| compound | space group | case | theory | result | lab value |
|---|---|---|---|---|---|
| SrCaAl₄O₈ | Imm2 | - | r2SCAN meta-GGA | density ρ 3.40 g/cm3; formation energy ΔEcp relative to the most competing phases 7 meV/atom; cohesion energy 6.24 eV atom⁻¹ | - |
| rock-salt CaO | Fm-3m | - | r2SCAN+U | density ρ 3.38 g/cm3; formation energy ΔEcp relative to the most competing phases -965 meV/atom | density 3300 kg/m³ (cubic, 293 K) |
| BaLa₂Ta₂N₆ | I4/mmm | - | r2SCAN meta-GGA | density ρ 8.05 g/cm3; formation energy ΔEcp relative to the most competing phases 25 meV/atom; cohesion energy 6.45 eV atom⁻¹; total DOS at the Fermi energy 0.04 per eV per atom | - |
| Ce₃Bi₂S | P-3m1 | - | r2SCAN meta-GGA | density ρ 7.71 g/cm3; cohesion energy 4.66 eV atom⁻¹; total DOS at the Fermi energy 3.10 per eV per atom | - |
| layered perovskite KLaTiO₄ | - | - | r2SCAN meta-GGA | density ρ 4.85 g/cm3; formation energy ΔEcp relative to the most competing phases -23 meV/atom; cohesion energy 6.24 eV atom⁻¹ | - |
| GdNi₂Hg | Pmma | - | r2SCAN meta-GGA | density ρ 11.30 g/cm3; formation energy ΔEcp relative to the most competing phases -5 meV/atom; cohesion energy 3.82 eV atom⁻¹; total DOS at the Fermi energy 0.66 per eV per atom | - |
| AgCu₈B₈C₃₁N₃₂ | Cm | - | r2SCAN meta-GGA | density ρ 2.00 g/cm3; formation energy ΔEcp relative to the most competing phases 548 meV/atom; cohesion energy 5.64 eV atom⁻¹ | - |
| Aurivillius-phase Bi₂W₂O₉ | Pbcn | - | r2SCAN meta-GGA | density ρ 8.73 g/cm3; formation energy ΔEcp relative to the most competing phases -4 meV/atom; cohesion energy 5.54 eV atom⁻¹ | - |
| Zr₃NiO | Cmcm | - | r2SCAN meta-GGA | density ρ 7.21 g/cm3; formation energy ΔEcp relative to the most competing phases -25 meV/atom; cohesion energy 6.31 eV atom⁻¹; total DOS at the Fermi energy 0.63 per eV per atom | - |
| GaAl₂P₃ | Pmn2₁ | - | r2SCAN meta-GGA | density ρ 2.93 g/cm3; formation energy ΔEcp relative to the most competing phases 2 meV/atom; cohesion energy 4.03 eV atom⁻¹ | - |
| Mn₂NbS₆ | P-31m | - | r2SCAN+rVV10 | density ρ 3.88 g/cm3; formation energy ΔEcp relative to the most competing phases 76 meV/atom; cohesion energy 4.45 eV atom⁻¹; total DOS at the Fermi energy 0.34 per eV per atom | - |
| Nd2Zn15Ge2 | R-3m | - | r2SCAN meta-GGA | density ρ 7.57 g/cm3; formation energy ΔEcp relative to the most competing phases 74 meV/atom; total DOS at the Fermi energy 0.23 per eV per atom | - |
| Co₄Cd | I4/m | - | r2SCAN meta-GGA | density ρ 9.10 g/cm3; formation energy ΔEcp relative to the most competing phases 184 meV/atom; cohesion energy 3.81 eV atom⁻¹; total DOS at the Fermi energy 0.82 per eV per atom | - |
| bcc samarium | - | no spin | r2SCAN meta-GGA | density ρ 7.28 g/cm3; total DOS at the Fermi energy 2.501 per eV per atom | Sm (α, R-3m): density 7520 kg/m³ (293 K) |
| Cd8PbGe7P16 | I-4 | - | r2SCANh | density ρ 4.80 g/cm3; formation energy ΔEcp relative to the most competing phases 27 meV/atom | - |
| La3Si2O | C2/c | - | r2SCAN meta-GGA | density ρ 5.35 g/cm3; formation energy ΔEcp relative to the most competing phases 84 meV/atom; cohesion energy 5.50 eV atom⁻¹; total DOS at the Fermi energy 0.55 per eV per atom | - |